| Compound | Space group | System | Functional | Result |
|---|---|---|---|---|
| cubic MgAg$_6$Cl$_8$ | Fm-3m | neutral silver vacancy, periodic cell with 30 atoms | DFT (PBEsol) | average displacement of first-nearest-neighbor atoms away from the defect site 0.057 angstrom; maximum host-atom displacement Δr$_{max}$ 0.106 angstrom |
| HfSn3Se8 | P2/m | - | PBE+D3(BJ) | mean density of states in a window of roughly ±0.4 eV centred on E$_F$ 0.153 states/eV per atom |